Crystal, Space group, System, Theory, Remark, Result
monoclinic intermetallic FePt₂Ni, "C2/m, no. 12", -, MS0, -, electronic density of states near the Fermi level (within about 0.4 eV) 0.684 states/eV per atom; spin polarization around the Fermi energy -54.01 %; maximum local spin moment 3.265 μ_B
rhombohedral Hg3 Mg1 Se1 Te3, "R3m, no. 160", (0001) plane strained biaxially by +1.6%, PET-OMat-S (machine-learned potential), without LO-TO splitting, highest optical phonon frequency at Γ 243 cm-1